Computed values

[r²SCAN] SrCa4CdSe6 (space group C2/m, No. 12), -3.6% (010) biaxial strain, out-of-plane dimension fixed: E(ε) − E(0) = 29.80 meV atom⁻¹, mean biaxial stress (tension positive) = -5.457 GPa
[r²SCAN] Ba2SnPbO6 (space group C2/m, No. 12), [100] axis strained uniaxially by -2%: E(ε) − E(0) = 3.824 meV atom⁻¹, longitudinal stress in uniaxial tension (+) or compression (−) = -4.133 GPa